{"formula": "ZrTa2C3", "sg": "Immm", "case": "(001) surface, 9.6 Å film", "xc": "AM05", "work function [eV]": 4.09}